DFT results

| Compound | Symmetry | System | Method | Remark | Result |
|---|---|---|---|---|---|
| the aqueous oxidation of the Si-H bond of Si(OH)-H on an edge of a ten-atom cage cut from silicon and capped with H, as on a (100) face (a cluster model of silicon) by peracetic acid with HF | - | 3 further explicit waters, etchant at 1 mol/L, its parts already together, an alternative to the lowest path found, one-step oxidation | ωB97M-V/C-PCM//B3LYP-D4 | this method missed its lab check; probably too high, as this functional overestimates saddles with a long O-O bond | free energy of activation ΔG_act (25 °C, max. rise from reactants or any prior minimum) 128.9 kJ/mol |
| NbAs | I41md | unsupported 4.12-nm-thick nanosheet with (001) faces, made, 28 atomic layers, unlike faces with the top one Nb-terminated | r2SCAN | not checked against measurements; magnetic here, unlike the bulk, perhaps spuriously | formation energy per atom relative to the parent bulk crystal at 0 K 0.106 eV/atom; excess energy per unit nominal surface area at 0 K 1.97 J/m^2 |
| clean Si(001)-2×1 | - | reaction SiH2Cl2(g) → SiHCl2* + H* (dissociative adsorption; SiHCl2 goes to the Sb atom and H to the Si atom) at the two atoms of one dimer (bare Si and bare Sb), 2.36 nm² cell | HSE06-D3(BJ)//r²SCAN+rVV10 | r2SCAN+rVV10 missed its lab check on barriers; a bare dimer is flat rather than buckled in some state; a lower path may exist; the saddle covers only part of the step | activation barrier relative to the adsorbed state 0.36 eV; saddle-point energy relative to the separated reactants -0.30 eV |
| the transition state of the gas-phase ligand exchange NbBr5 + SiCl4 → NbBr4Cl + SiBrCl3 | - | singlet path | ωB97X-D3(BJ) | - | abs(ν_imag) 69 cm^-1; overall charge on the first reactant's atoms by Hirshfeld (stockholder) partitioning 0.11 e |
| bare (110) facet of InP | - | band of the antisymmetric Hf-Cl stretch of Cl bonded to Hf and In (one mode per cell) at the reacting site after the step HfCl4 → HfCl3* + Cl*, 1.5 nm² cell | rev-vdW-DF2 | not checked against measurements; the product may have lower forms | per-cell infrared absorption intensity for light polarized normal to the surface 0.9 km/mol |
| reaction MoH2Cp2* → MoH2(cyclo[CCHCHCHCH])(Cp)* + H* on Mo(110) | - | - | optB88-vdW//rev-vdW-DF2 | this method puts whole depositions too far uphill; an adsorbate's ring lies on the surface, and has nearly left its metal | ΔE_rxn (species adsorbed separately) -0.76 eV |
| one additional N atom incorporated in an amorphous W4N matrix | - | in one cell, at the most stable site, with nearby atoms W 2.03, W 2.04, W 2.05, W 2.05, W 2.16 Å away | r2SCAN | a learned potential made the glass | N vib. freq. (lowest of 3, fixed host) 507 cm^-1; vibrational wavenumber of N in the frozen host (intermediate of three modes) 580 cm^-1; N vibrational frequency (frozen host, highest of three modes) 700 cm^-1 |
| Mg3Pt | P63cm | - | r2SCAN | - | cell length a 7.911 Å; cell length c 8.315 Å |